- step Ru(acac)2(CO)2* → Ru(CH3C(O)CHC(CH2)O)(acac)(CO)2* + H* on an Ru(10-15) slab carrying 4.1 preadsorbed CH3 per nm², 1.69 nm² cell, acac: acetylacetonate: RPBE//rev-vdW-DF2 (remark: it binds differently on the clean surface) energy of the transition state less that on the clean surface, both relative to the gas 2.24 eV
- CH3OH* → CH3* + OH* over Ir(211) precovered with acetylacetonate at 1.6 nm⁻², 1.82 nm² cell, acac: acetylacetonate: r2SCAN+rVV10//rev-vdW-DF2 (remark: the same calculation in rev-vdW-DF2 missed its lab check on clean surfaces' barriers; the layer has a lower arrangement that the search missed; the barrier may be too high, as the path starts above the reactants' lowest state; the search may have missed a lower arrangement of the layer; the clean surface's cell may differ in width) energy of the transition state less that on the clean surface, both relative to the gas 0.13 eV